Computed values

gaseous SbMe2(NiPr2)⁺, doublet, cation of: (diisopropylamido)dimethylantimony / ωB97X-D3(BJ) (remark: the ion is at best metastable) / zero-point energy 7.327 eV
gaseous Co(tBu-dad)2, name: bis(1,4-di-tert-butyl-1,4-diazabutadiene)cobalt / ωB97X-D3(BJ) / zero-point energy 15.813 eV